First-principles data

H2 adsorbed on bare β-Si3N4(0001) (coverage 0.67 per nm², reacted: split into H (on N) and H (on Si), 1 H-H bond opened) was studied in ωB97M-V//r²SCAN+rVV10 (remark: not checked against measurements; the surface is metastable, as it has a lower form), where its reactive adsorption energy from the gas (negative if exothermic) equals -2.27 eV.

Within ωB97M-V//r²SCAN+rVV10, acetic acid adsorbed on fluorinated rutile GeO2(110), with 5.6 terminal F and 5.6 bridging F per nm² (coverage 0.93 per nm², reacted: split into C2H4OF (with F from the surface, unbound) and O (on Ge), 1 C-O bond opened) (remark: not checked against measurements; depends on the slab's thickness; other products may be lower) is found to have a reactive adsorption energy from the gas (negative if exothermic) of -0.89 eV.

Sn(NMe2)4 adsorbed on bare θ-TaN(0001), ending in Ta (coverage 1.12 per nm², reacted: split into SnC6H16N3 (on Ta), C2H5N (on Ta) and 3 × H (on Ta), 1 Sn-N and 3 C-H bonds opened) was studied in rev-vdW-DF2 (remark: the same calculation in r2SCAN+rVV10 missed its lab check; the surface is metastable, as it has a lower form; other products may be lower), where its reactive adsorption energy from the gas (negative if exothermic) equals -7.68 eV.

HCOOH on bare TiN(111) (Ti termination) (coverage 1.08 per nm², reacted: split into OH (on Ti) and CHO (on Ti), 1 C-O bond opened) was studied in rev-vdW-DF2 (remark: the same calculation in r2SCAN+rVV10 missed its lab check; other products may be lower), where its reactive adsorption energy from the gas (negative if exothermic) equals -5.90 eV.

adsorbed (CH3)3Ga on a bare GaSb(110) surface (coverage 0.63 per nm², reacted: split into GaC2H6 (on Sb) and CH3 (on Ga), 1 Ga-C bond opened) was studied in rev-vdW-DF2//r²SCAN+rVV10 (remark: the same calculation in r2SCAN+rVV10 missed its lab check; other products may be lower), where its reactive adsorption energy from the gas (negative if exothermic) equals -0.99 eV.

Within RPBE-D3//r²SCAN+rVV10, SiMe3Cl adsorbed on amorphous Ta2O5 with 4.7 OH per nm² (coverage 0.79 per nm², reacted: split into SiC3H9 (on O) and Cl (unbound), 1 Si-Cl bond opened) (remark: not checked against measurements; one small patch, and a learned potential made the glass; the surface is metastable, as it has a lower form; other products may be lower) is found to have a reactive adsorption energy from the gas (negative if exothermic) of -1.35 eV.

Within r²SCAN+rVV10, SiH(NMe2)3 adsorbed on hydroxylated bixbyite In2O3(111), with 3.4 bridging OH per nm² (coverage 0.56 per nm², reacted: split into SiC4H12N2 (on O) and C2H7N (unbound), 1 Si-H and 1 Si-N bonds opened and 1 N-H bond formed) (remark: not checked against measurements; electrons probably enter the slab's conduction band, so it's sensitive to the cell and method; other products may be lower) is found to have a reactive adsorption energy from the gas (negative if exothermic) of -2.09 eV.

Within rev-vdW-DF2, Pt(MeCp)Me3 adsorbed on bare Ta(110) (coverage 0.81 per nm², reacted: split into PtC8H13 (on Ta) and CH3 (on Ta), 4 Pt-C bonds opened) (remark: the same calculation in r2SCAN+rVV10 missed its lab check; other products may be lower) is found to have a reactive adsorption energy from the gas (negative if exothermic) of -5.02 eV.

pyridine adsorbed on chlorinated α-Al2O3(0001), with 5.1 terminal Cl and 5.1 bridging OH per nm² (coverage 0.73 per nm², reacted: C5H6N (with H from the surface, unbound)) was studied in ωB97M-V//r²SCAN+rVV10 (remark: not checked against measurements; other products may be lower), where its reactive adsorption energy from the gas (negative if exothermic) equals -1.82 eV.

ClF₃ adsorbed on a bare InP(110) slab (coverage 0.68 per nm², reacted: split into Cl (on In and P), 2 × F (on In) and F (on P), 3 Cl-F bonds opened) was studied in ωB97M-V//r²SCAN+rVV10 (remark: the same calculation in r2SCAN+rVV10 missed its lab check; other products may be lower), where its reactive adsorption energy from the gas (negative if exothermic) equals -9.32 eV.

SiH₂Cl₂ adsorbed on a bare ZrN(100) slab (coverage 0.73 per nm², reacted: split into SiH2Cl (on Zr) and Cl (on Zr), 1 Si-Cl bond opened) was studied in vdW-DF2 (remark: the same calculation in r2SCAN+rVV10 missed its lab check; other products may be lower), where its reactive adsorption energy from the gas (negative if exothermic) equals -3.03 eV.

Within ωB97M-V//r²SCAN+rVV10, HBr adsorbed on AlN(0001) with 3/4 ML F (three F per four top Al atoms) (coverage 1.00 per nm², reacted: split into Br (on Al) and H (on F), 1 Br-H bond opened) (remark: not checked against measurements; the slab has an unscreened polarization field; other products may be lower) is found to have a reactive adsorption energy from the gas (negative if exothermic) of -1.18 eV.

Within HSE06-D3//r²SCAN+rVV10, Sn(NMe2)4 adsorbed on Ge(100)-(2×1), with one OH and one H on each dimer, and every OH on the same side of the row (coverage 0.78 per nm², reacted: SnC8H25N4O (with OH from the surface, on Ge)) (remark: not checked against measurements; other products may be lower) is found to have a reactive adsorption energy from the gas (negative if exothermic) of -1.30 eV.

Within HSE06-D3//r²SCAN+rVV10, NF₃ on bare h-La₂O₃(0001) (coverage 0.83 per nm², reacted: split into NO (with O from the surface, on La and O) and 3 × F (on La), 3 F-N bonds opened) (remark: not checked against measurements; other products may be lower) is found to have a reactive adsorption energy from the gas (negative if exothermic) of -6.74 eV.

Within HSE06-D3//r²SCAN+rVV10, SiMeCl3 adsorbed on bare monoclinic HfO2(-111) (coverage 0.76 per nm², reacted: split into SiCH3Cl2 (on Hf and O) and Cl (on Hf), 1 Si-Cl bond opened) (remark: not checked against measurements; other products may be lower) is found to have a reactive adsorption energy from the gas (negative if exothermic) of -3.16 eV.

ClF₃ on hydroxylated wz-ZnO(0001) with 5.6 nm⁻² bridging OH (coverage 0.92 per nm², reacted: split into F2Cl (on O and Zn) and F (on Zn), 1 Cl-F bond opened) was studied in rev-vdW-DF2//r²SCAN+rVV10 (remark: not checked against measurements; the slab has an unscreened polarization field; other products may be lower), where its reactive adsorption energy from the gas (negative if exothermic) equals -3.61 eV.

Within rev-vdW-DF2//r²SCAN+rVV10, adsorbed WCl₅ on an isolated S-deficient MoS₂ monolayer, one out of every 16 upper-face S atoms being absent (coverage 0.72 per nm², reacted: split into WCl4 (unbound) and Cl (on Mo), 1 W-Cl bond opened) (remark: not checked against measurements; other products may be lower) is found to have a reactive adsorption energy from the gas (negative if exothermic) of -0.40 eV.

SiH₂Cl₂ on bare WC(0001) (W termination) (coverage 1.14 per nm², reacted: split into SiH2 (on W) and 2 × Cl (on W), 2 Si-Cl bonds opened) was studied in vdW-DF2 (remark: the same calculation in r2SCAN+rVV10 missed its lab check; other products may be lower), where its reactive adsorption energy from the gas (negative if exothermic) equals -2.99 eV.

SiH2(NHtBu)2 adsorbed on chlorinated rutile TiO2(110), with 2.6 terminal Cl and 2.6 bridging Cl per nm² (coverage 0.44 per nm², reacted: its Si on 1 O, rearranged, and in the adsorbate 1 Si-H bond opened and 1 N-H bond formed) was studied in r²SCAN+rVV10 (remark: not checked against measurements; depends on the slab's thickness; other products may be lower), where its reactive adsorption energy from the gas (negative if exothermic) equals -3.25 eV.

Ga(CH3)3 on bare Re(0001) (coverage 0.95 per nm², reacted: split into GaCH3 (on Re) and 2 × CH3 (on Re), 2 Ga-C bonds opened) was studied in r²SCAN+rVV10 (remark: this method missed its lab check; other products may be lower), where its reactive adsorption energy from the gas (negative if exothermic) equals -3.68 eV.

SiH2Cl2 adsorbed on bare 4H-SiC(11-20) (coverage 0.93 per nm², reacted: split into SiH2Cl (on C and Si) and Cl (on Si), 1 Si-Cl bond opened) was studied in ωB97M-V//r²SCAN+rVV10 (remark: the same calculation in r2SCAN+rVV10 missed its lab check; other products may be lower), where its reactive adsorption energy from the gas (negative if exothermic) equals -3.43 eV.

Within r²SCAN+rVV10, atomic N adsorbed on diamond(111), with one H on each top C atom (coverage 1.14 per nm², reacted: NH (with H from the surface, on C)) (remark: not checked against measurements; other products may be lower) is found to have a reactive adsorption energy from the gas (negative if exothermic) of -2.82 eV.

Within rev-vdW-DF2, O₃ adsorbed on a bare TaC(100) slab (coverage 0.78 per nm², reacted: split into O (on Ta) and O2 (on Ta), 1 O-O bond opened) (remark: the same calculation in r2SCAN+rVV10 missed its lab check; other products may be lower) is found to have a reactive adsorption energy from the gas (negative if exothermic) of -7.32 eV.

SiMe4 adsorbed on fluorinated rutile SnO2(110), with 4.7 terminal F and 4.7 bridging F per nm² (coverage 0.78 per nm², reacted: split into SiC2H6 (on F) and C2H6 (unbound), 2 Si-C bonds opened and 1 C-C bond formed) was studied in r²SCAN+rVV10 (remark: not checked against measurements; electrons probably enter the slab's conduction band, so it's sensitive to the cell and method; depends on the slab's thickness; other products may be lower), where its reactive adsorption energy from the gas (negative if exothermic) equals -2.20 eV.